Simulation summary

Task: estimate the DFT (r2SCAN) result for Au14InSb in Amm2.
Answer: ρλ figure of merit along the worst transport axis 19.0 ×10⁻¹⁶ Ω m²

Q: What does DFT (r2SCAN) give for RhSnRuO6 in P4_2nm, No. 102?
A: The ρλ figure of merit along the worst transport axis is 104 ×10⁻¹⁶ Ω m² and the current spin polarization is 37 %.

Task: estimate the DFT (r2SCAN) result for YbCo2Al8 in Pbam, No. 55.
Answer: ρλ figure of merit along the worst transport axis 108 ×10⁻¹⁶ Ω m²

Q: What does DFT (r2SCAN) give for Y2ScAu2 in P4/mbm, No. 127?
A: The ρλ figure of merit along the worst transport axis is 25.5 ×10⁻¹⁶ Ω m² and the current spin polarization is -3 %.

Task: estimate the DFT (r2SCAN) result for La2Pd2Si in Immm, No. 71.
Answer: ρλ figure of merit along the worst transport axis 40.8 ×10⁻¹⁶ Ω m²

Q: What does DFT (r2SCAN) give for TiNbSb in I4/mmm, No. 139?
A: The ρλ figure of merit along the worst transport axis is 43.2 ×10⁻¹⁶ Ω m².

Task: estimate the DFT (r2SCAN) result for Nb5Ga2Sn in Fmmm, No. 69.
Answer: ρλ figure of merit along the worst transport axis 24.1 ×10⁻¹⁶ Ω m²

Q: What does DFT (r2SCAN) give for CaYIn4 in Pmmm, No. 47?
A: The ρλ figure of merit along the worst transport axis is 21.1 ×10⁻¹⁶ Ω m².

Task: estimate the DFT (r2SCAN) result for Sr3Au4Ge4 in Immm, No. 71.
Answer: ρλ figure of merit along the worst transport axis 29.1 ×10⁻¹⁶ Ω m²

Q: What does DFT (r2SCAN) give for Ba4Pd4Si3 in C2/c?
A: The ρλ figure of merit along the worst transport axis is 63.9 ×10⁻¹⁶ Ω m².

Task: estimate the DFT (r2SCAN) result for ScRhP in P-62m.
Answer: ρλ figure of merit along the worst transport axis 26.4 ×10⁻¹⁶ Ω m²

Q: What does r2SCAN+U give for Ni3Cr2Ti(PO4)6 in R3, No. 146?
A: The ρλ figure of merit along the worst transport axis is 401 ×10⁻¹⁶ Ω m² and the current spin polarization is 100 %.